Calculated properties

L11 CoPt (R-3m) / GGA-PBE / theoretical density: 15.49 g cm⁻³ / mean distance to the closest neighbouring atom: 2.657 Å / a-axis lattice constant: 2.704 Å / c-axis lattice parameter: 12.90 Å / avg. NN distance at the Co site (12 neighbors): 2.681 Å [observed: CoPt (P4/mmm): density 15.5 g/cm³ (equiatomic permanent-magnet alloy)]
orthorhombic ordered W0.5Mo0.5O2 (Pnc2) / GGA-PBEsol / theoretical density: 8.811 g cm⁻³ / mean distance to the closest neighbouring atom: 1.991 Å / a-axis lattice constant: 4.720 Å / b: 4.841 Å / c-axis lattice parameter: 5.671 Å / avg. NN distance at the Mo site (6 neighbors): 2.022 Å